Simulation summary

Crystal	Space group	System	Functional	Density of states within about 0.2 eV of the Fermi level [states/eV per atom]
TaTi2Ni2Si3	No. 6	in the HfTi2Ni2Si3 lattice	vdW-DF	0.982